Compound  Symmetry  System  Functional  Remark  Result
ScMn4Al8  I4/mmm  +0.5% uniaxial strain along [100]  PBEsol  -  average DOS within approximately ±0.4 eV of the Fermi level 0.659 states/eV per atom; strain-induced change in total energy 0.265 meV per atom; uniaxial stress σ (positive in tension) 1.369 GPa
SnSiO4  P21/c  +2.4% biaxial strain in the (001) plane  PBEsol  -  hole effective mass mh* harmonically averaged over directions 1.480 m_0; strain-induced change in total energy 12.47 meV per atom; ⟨σ∥⟩ (tension positive) 8.411 GPa
Fe₃Rh  R3̄m  -  LDA  -  formation enthalpy 0.1 eV per atom
Al₂AsGa₆P₇  P3m1  -  LDA  doubtful  electron band mass 0.28 m_0